First-principles data

Cu3NbS2Te2 (Cmm2)
functional: GGA-PBE
remark: doubtful
DOS near EF (about ±0.2 eV): 0.128 states/eV per atom

tetragonal AlSnCoRu (P4mm), same cell size and shape as RuCoGaAl
functional: revPBE
DOS near EF (about ±0.2 eV): 0.383 states/eV per atom
Fermi-surface average of vF: 3.652 10⁵ m/s
spin polarisation near the Fermi level: -3.79 %
largest on-site spin moment: 0.262 μ_B

InScZnO4 (R3m), +1% uniaxial strain along [11-20]
functional: DFT-LDA
hole conductivity effective mass (directional harmonic mean): 1.912 m_e
total energy per atom referenced to zero strain: 0.521 meV atom⁻¹
uniaxial normal stress (compression negative): 1.463 GPa

trigonal ordered GaTe₀.₅Se₀.₂₅S₀.₂₅ (P3m1), +1.2% biaxial strain parallel to (0001)
functional: PBE+D3(BJ)
strain component in the direction normal to (0001): -1.005 %